According to DFT (r2SCAN), Y5Al3 [#193] (remark: the magnetic order is undecided) has a maximum local magnetic moment of 0.09 Bohr magnetons, a magnetic polarization J of 0.05 T and a magnitude of the spin polarization at the Fermi level of 26 %. According to hybrid DFT (HSE06), Li2HgSiO4 [#31] has a computed VBM–CBM gap of 3.10 eV. According to DD-r2SCANH, rocksalt calcium oxide has a computed VBM–CBM gap of 6.73 eV. Experimentally, CaO (Fm-3m) has a band gap of 6.9 eV (rocksalt). According to DFT (r2SCAN), ordered ZnSn0.5Si0.5Sb2 [#82] has a density ρ of 5.39 g cm⁻³, an energy above the convex hull of competing phases of 29 meV/atom and an energy of cohesion of 2.69 eV per atom. According to Boltzmann equation in r2SCAN, monoclinic Cu2SiS3 has a ratio of coherence conductivity κ_c to total lattice thermal conductivity κ_L at 300 K (BTE with the r2SCAN functional) of 3.42 %, a κ_L,max/κ_L,min at 300 K (r2SCAN, BTE) of 1.20, a lattice thermal conductivity along the least conductive direction at 300 K (BTE, r2SCAN) of 4.23 W/m·K, a mean phonon Γ/ω (r2SCAN, 300 K) of 3.8 % and a Tr(κ_L)/3 at 300 K from DFT (r2SCAN) and the Boltzmann transport equation of 4.54 W/m·K. Experiment gives it a thermal conductivity of 1.2 W/(m K) (low-temperature allotrope, polycrystal, 298 K). According to DFT (r2SCAN), PaC [Fm-3m] has a cell volume per atom of 16.4 Å³/atom. At the perturbation theory (r2SCAN) level, ZrOTe [P4/nmm] shows an electronic relative permittivity ε_el provided to AMSET of 10.6. According to r2SCAN+rVV10, Y2GeAs [#166] has a cell volume per atom of 24.7 Å³/atom.